[r2SCAN+rVV10 with HSE06 band edges] cristobalite-like GeSe2 in I-42d, no. 122, Sn replacing Ge (SnGe), under the most favourable growth conditions for the dopant, Δμ_Sn = -0.58 eV and Δμ_Ge = -0.15 eV relative to the elemental phases (remark: not checked against measurements): formation energy E_f of the defect with charge +2 for a Fermi level at the top of the valence band = 1.20 eV, formation energy E_f of the defect with charge 0 for a Fermi level at the top of the valence band = 0.26 eV, formation energy E_f of the defect with charge -1 for a Fermi level at the top of the valence band = 2.46 eV, formation energy E_f of the defect with charge -2 for a Fermi level at the top of the valence band = 4.28 eV, defect formation energy at mid-gap = 0.26 eV
[r2SCAN with HSE06 band edges + a hydrogenic model with r2SCAN's band mass] rutile SnO2 in P42/mnm, interstitial Li, in the growth that favours it most, with chemical potentials relative to the elements of -1.98 eV for Li (remark: a lower state may be missing; not checked against measurements): formation energy E_f of the defect with charge 0 for a Fermi level at the top of the valence band = 0.39 eV
[r2SCAN with HSE06 band edges] m-HfO2, interstitial P atom (P_i), at the chemical-potential limit giving the lowest formation energy, Δμ(P) = 0 eV (elemental reference) (remark: a lower state may be missing; an unsure finite-size correction; not checked against measurements): formation energy E_f of the defect with charge +5 for a Fermi level at the top of the valence band = -8.89 eV, formation energy E_f of the defect with charge +4 for a Fermi level at the top of the valence band = -6.48 eV
[r2SCAN with HSE06 band edges] zincblende ZnSe, Cr replacing Zn (CrZn), under the most favourable growth conditions for the dopant, Δμ_Cr = 0 eV and Δμ_Zn = -0.23 eV relative to the elemental phases (remark: not checked against measurements): formation energy E_f of the defect with charge +2 for a Fermi level at the top of the valence band = 0.04 eV, formation energy E_f of the defect with charge +1 for a Fermi level at the top of the valence band = 0.08 eV, formation energy E_f of the defect with charge 0 for a Fermi level at the top of the valence band = 0.90 eV, formation energy E_f of the defect with charge -1 for a Fermi level at the top of the valence band = 2.93 eV, defect formation energy at mid-gap = 0.90 eV